{"formula": "Ge1 S1", "sg": "P4/m, no. 83", "xc": "r2SCAN+rVV10", "enthalpy of formation [eV/atom]": -0.20, "lab value": "Ge1 S1 (Pnma): formation enthalpy -69 kJ/mol (298 K)"}
{"formula": "Ga1 S2 Te3 Y6", "sg": "C2/m, no. 12", "xc": "r2SCAN+rVV10", "enthalpy of formation [eV/atom]": -1.72}
{"formula": "O6 Pm2 U1", "sg": "Immm, no. 71", "xc": "r²SCAN", "enthalpy of formation [eV/atom]": -3.66}
{"formula": "Ir1 Y1 Zr1", "sg": "P-62m, no. 189", "xc": "r²SCAN", "enthalpy of formation [eV/atom]": -0.76}